DFT results

- methylated amorphous SiO2 (a model of SiOCH), with 2.8 Si-CH3 and 1.4 OH per nm², reaction OH* + PhPO3H2 → C6H6O3P* + H2O (PhPO3H2 = phenylphosphonic acid), 1.45 nm² cell: HSE06-D3(BJ)//r²SCAN+rVV10 (remark: not checked against measurements; one patch of a glass that a learned potential made; the slab may have a lower form) energy change of reaction from isolated reactants to adsorbed products -0.90 eV, overall reaction energy, separated reactants to separated products -0.45 eV, overall reaction energy, separated reactants to separated products (annealed surface) -0.64 eV, energy of desorption of the volatile product 0.45 eV
- bare TiN(100), reaction C12H28NSi* + H2 → SiMe2(nOct)(NMe2) + H* at a full inhibitor layer of (dimethylamino)dimethyl(octyl)silane (bound by SiMe2(nOct)(NMe2) → SiC12H28N* + ½ H2; 1.1 per nm²), 1.78 nm² cell: r²SCAN+rVV10 (remark: this method missed its lab check on layers' densities and losses; the reference surface relaxed to a lower form) energy change of reaction from isolated reactants to adsorbed products -0.58 eV, overall reaction energy, separated reactants to separated products 1.63 eV, energy of desorption of the volatile product 2.21 eV
- clean (111) facet of Cu, reaction Cu(hfac)2 → Cu(hfac)* + hfac* (Cu(hfac)2 = bis(hexafluoroacetylacetonato)copper) at a full inhibitor layer of butanethiol (bound by BuSH → C4H9S* + ½ H2; 6.1 per nm²), 1.48 nm² supercell: r²SCAN+rVV10 (remark: not checked against measurements; a surface atom is drawn up, over an unknown barrier) energy change of reaction from isolated reactants to adsorbed products 1.11 eV
- amorphous HfO2 with 6.7 OH per nm², reaction O-[C3H9Si]* + ZrCp(NMe2)3 → O-Zr(C5H5)(NMe2)2* + [C3H9Si]NMe2 (ZrCp(NMe2)3 = (cyclopentadienyl)tris(dimethylamido)zirconium) at a full inhibitor layer of (dimethylamino)trimethylsilane (bound by SiMe3(NMe2) + H* → SiC3H9* + C2H7N; 2.5 per nm²), less one molecule per cell,, 1.19 nm² cell: HSE06-D3(BJ)//r²SCAN+rVV10 (remark: not checked against measurements; one patch of a glass that a learned potential made) energy change of reaction from isolated reactants to adsorbed products -1.62 eV, overall reaction energy, separated reactants to separated products -0.78 eV
- clean (110) facet of W, reaction SiH2I2 → SiH2I* + I* at a full inhibitor layer of butanethiol (bound by BuSH → C4H9S* + ½ H2; 6.1 per nm²), less one molecule per cell,, 1.48 nm² supercell: rev-vdW-DF2//r²SCAN+rVV10 (remark: not checked against measurements; a product has no bond to the surface, and might desorb; other bonds change too; the inhibitors move aside, over an unknown barrier; the reference layer relaxed to a lower form) energy change of reaction from isolated reactants to adsorbed products -2.42 eV
- clean (0001) facet of Ru, reaction Ru(tmm)(CO)3 → Ru(tmm)(CO)2* + CO* (Ru(tmm)(CO)3 = tricarbonyl(trimethylenemethane)ruthenium) at a full inhibitor layer of diethyl disulfide (bound by Et2S2 → 2 C2H5S*; 2.5 per nm²), 1.57 nm² supercell: optB88-vdW//r²SCAN+rVV10 (remark: not checked against measurements; the inhibitors move aside, over an unknown barrier) energy change of reaction from isolated reactants to adsorbed products -0.95 eV